DFT results

dissociation of adsorbed CHCCHO into adsorbed CHCCO and H on Cu(111) by rev-vdW-DF2 (remark: this method missed its lab check) → activation barrier from the adsorbed reactant 1.17 eV, energy of the transition state relative to the gas-phase reactant -0.60 eV
polar o-phase (Pca21) ZrO$_{2}$ (101) film with 6 layers of metal ions and vacuum on both sides, polarized along c, with OH⁻ and H⁺ bound to the positive and negative surfaces respectively, each at a coverage of 1 per 37 Å² by r²SCAN+rVV10 (remark: not checked against measurements; sensitive to the arrangement of H; the k-mesh can miss a band edge) → ionisation energy (polarization's positive face) 6.15 eV, ionisation energy (polarization's negative face) 6.16 eV, electron affinity (polarization's positive face) 2.05 eV, electron affinity (polarization's negative face) 2.07 eV, calculated band gap (counting any surface states) 4.10 eV
amorphous In-Ga-Zn oxide (In:Ga:Zn = 2:1:1), Zn atom (bonded to 4 O at 1.97 to 2.11 Å), defect-free, quenched sample 3 by LAK on r²SCAN geometries (remark: such values missed their lab check; a learned potential made the glass) → quadrupole coupling C_Q of ⁶⁷Zn 13.4 MHz
a-InGaZnO$_{4}$ at a low density of 4.75 g/cm³, O atom (bonded to 1 In, 1 Ga and 1 Zn; 3.61 Å from the defect) at interstitial H (charge -1; as a hydroxyl; nearest metals Ga at 2.4 Å, Zn at 2.5 Å, In at 2.5 Å, Zn at 3.0 Å and In at 3.0 Å) by LAK on r²SCAN geometries (remark: such values missed their lab check; a learned potential made the glass; it may ionize in a larger cell; metals trap two of the electrons, and in HSE06 such forms are almost never as stable as charge +1) → quadrupole coupling C_Q of ¹⁷O 4.62 MHz